{"compound": "unsupported (101) nanosheet comprising 5 cationic layers of t-HfO2 (P42/nmc)", "system": "H2O adsorbed on both surfaces at 1 per 45 Å² each, indexed to lattice parameters 3.6, 3.6 and 5.2 Å", "method": "one-shot HSE06 on r2SCAN+rVV10 orbitals and geometries", "remark": "not checked against measurements; sensitive to the arrangement of H; the k-mesh can miss a band edge", "two-surface average ionization energy (IE) [eV]": 7.72, "mean electron affinity of the two faces [eV]": 1.54, "computed band-gap energy (counting any surface states) [eV]": 6.18}
{"compound": "m-ZrO2 (111) slab in vacuum (P21/c, 5 cation layers)", "system": "ε_xx = ε_yy = -3%, clean slab", "method": "one-shot HSE06 on r2SCAN+rVV10 orbitals and geometries", "remark": "not checked against measurements; the k-mesh can miss a band edge", "two-surface average ionization energy (IE) [eV]": 8.07, "mean electron affinity of the two faces [eV]": 2.57, "computed band-gap energy (counting any surface states) [eV]": 5.50}
{"compound": "unsupported (101) nanosheet comprising 6 cationic layers of t-HfO2 (P42/nmc)", "system": "indexed on a 3.6 × 3.6 × 5.2 Å cell, bare, doped with 1 Ce for Hf per 45 Å² cell, dopants in the outermost cation layer", "method": "one-shot HSE06 on r2SCAN+rVV10 orbitals and geometries", "remark": "not checked against measurements; the doped film is only metastable; the k-mesh can miss a band edge", "ionization energy (IE) on the side nearer the dopant atoms [eV]": 7.47, "ionization energy I of the face farther from the dopants [eV]": 7.90, "electron affinity of the surface near the dopants [eV]": 2.92, "electron affinity (E_vac − E_C), far face [eV]": 3.35, "computed band-gap energy (counting any surface states) [eV]": 4.55}
{"compound": "slab model of the orthorhombic Pca21 Hf0.5Zr0.5O2 (111) surface (free-standing, 5 cation layers)", "system": "polar axis: c, ordering: alternate Hf/Zr planes, surface substitution: O → 2 F, count on each face: 1 per 45 Å² cell", "method": "one-shot HSE06 on r2SCAN+rVV10 orbitals and geometries", "remark": "not checked against measurements; the k-mesh can miss a band edge", "ionization energy I at the face with positive polarization charge [eV]": 7.38, "ionization energy of the negative polar surface [eV]": 8.86, "electron affinity E_vac − E_C on the side with positive bound polarization charge [eV]": 2.81, "χ (P⁻ surface) [eV]": 4.30, "computed band-gap energy (counting any surface states) [eV]": 4.57}
{"compound": "a free-standing (-201) film of 6 cation layers cut from β (C2/m) Ga2O3", "system": "indexed on a 12.2 × 3.0 × 5.8 Å cell, 2×1 cell, with 2 × (O replaced by NH) on each face per 45 Å² cell", "method": "r2SCAN+rVV10", "remark": "the same calculation in HSE06 missed its lab check; sensitive to the arrangement of H; the k-mesh can miss a band edge", "mean bulk-based ionization potential (IP) of the top and bottom surfaces [eV]": 6.99}
{"compound": "a free-standing (100) film of 6 cation layers cut from brookite (Pbca) TiO2", "system": "indexed on a 9.2 × 5.4 × 5.1 Å cell, with 1 × (O replaced by NH) on each face per 28 Å² cell", "method": "one-shot HSE06 on r2SCAN+rVV10 orbitals and geometries", "remark": "not checked against measurements; sensitive to the arrangement of H; the k-mesh can miss a band edge", "two-surface average ionization energy (IE) [eV]": 7.01}
{"compound": "unsupported (101) nanosheet comprising 6 cationic layers of t-HfO2 (P42/nmc)", "system": "bare slab with 2 Dy replacing surface-layer Hf and 1 oxygen vacancy per 45 Å² in-plane cell, indices in the 3.6 × 3.6 × 5.2 Å basis", "method": "one-shot HSE06 on r2SCAN+rVV10 orbitals and geometries", "remark": "not checked against measurements; the doped film is only metastable; the k-mesh can miss a band edge; 4f levels left out", "ionization energy (IE) on the side nearer the dopant atoms [eV]": 7.71, "ionization energy I of the face farther from the dopants [eV]": 7.79, "electron affinity of the surface near the dopants [eV]": 2.02, "electron affinity (E_vac − E_C), far face [eV]": 2.11, "computed band-gap energy (counting any surface states) [eV]": 5.68}
{"compound": "unsupported (100) nanosheet of 6 cation layers taken from cubic rock-salt GaN (Fm-3m)", "system": "unpassivated", "method": "HSE06 on r2SCAN+rVV10 geometries", "remark": "this method missed its lab check; the k-mesh can miss a band edge", "mean bulk-based ionization potential (IP) of the top and bottom surfaces [eV]": 5.17}
{"compound": "slab model of the orthorhombic Pca21 HfO2 (100) surface (free-standing, 6 cation layers)", "system": "polar c direction, nothing adsorbed, each 51 Å² 1×2 cell with 1 O vacancy and 2 Al in place of Hf, Al in the second cation plane from the top", "method": "r2SCAN+rVV10", "remark": "not checked against measurements; the doped film is only metastable; the k-mesh can miss a band edge", "ionization energy (IE) on the side nearer the dopant atoms [eV]": 7.58, "ionization energy I of the face farther from the dopants [eV]": 7.65, "electron affinity of the surface near the dopants [eV]": 3.45, "electron affinity (E_vac − E_C), far face [eV]": 3.52, "computed band-gap energy (counting any surface states) [eV]": 4.13}
{"compound": "a free-standing (10-10) film of 2 cation layers cut from wurtzite (P63mc) AlN", "system": "bare", "method": "r2SCAN+rVV10", "remark": "not checked against measurements; it may have no barrier to the lower form; only metastable; the k-mesh can miss a band edge", "two-surface average ionization energy (IE) [eV]": 5.92, "mean electron affinity of the two faces [eV]": 2.87, "computed band-gap energy (counting any surface states) [eV]": 3.05}
{"compound": "unsupported (01-12) slab of corundum-type α-Al2O3 (space group R-3c) containing 8 cation layers", "system": "H2O adsorbed on both surfaces at 3 per 24 Å² each, indexed to lattice parameters 4.8, 4.8 and 13.0 Å", "method": "one-shot HSE06 on r2SCAN+rVV10 orbitals and geometries", "remark": "not checked against measurements; some molecules are loosely bound and turn easily; sensitive to the arrangement of H; the k-mesh can miss a band edge", "two-surface average ionization energy (IE) [eV]": 6.93, "mean electron affinity of the two faces [eV]": 0.82, "computed band-gap energy (counting any surface states) [eV]": 6.11}
{"compound": "unsupported (100) nanosheet of 4 cation layers taken from cubic rock-salt MgO (Fm-3m)", "system": "unpassivated", "method": "r2SCAN+rVV10", "remark": "not checked against measurements; the k-mesh can miss a band edge", "two-surface average ionization energy (IE) [eV]": 5.47, "mean electron affinity of the two faces [eV]": 1.29, "computed band-gap energy (counting any surface states) [eV]": 4.18}